Computed values

When Zr substituting for Ga in gallium arsenide (GaAs) (charge 0, spin 1/2, about D2 symmetry, nucleus: As with 4 Ga at 2.44 to 2.45 Å, 6.22 Å from the atom with the most spin, mean of 4 alike) is calculated with DD-PBE0 on HSE06 geometries, the quadrupole coupling eQVzz/h of ⁷⁵As is -5.57 MHz and the net spin on the atom (in its Voronoi cell) is 0.004 electrons.